Calculated properties

We ran TASK on N at an O vacancy near the interface of SiO2 with the polar faces of 4H-SiC (a-SiO2, 0.9 Å from interface 1 with the Si-terminated (0001) face of 4H-SiC) (remark: one site in one model; one charge is only metastable; its rebonding leaves an atom further out short of a bond; the same calculation in HSE06 missed its lab check) and found that its trap energy E_T − E_V for the +2/+1 transition, with E_V of 4H-SiC is -0.53 eV and its trap energy E_T − E_V for the +1/0 transition, with E_V of 4H-SiC is -0.72 eV.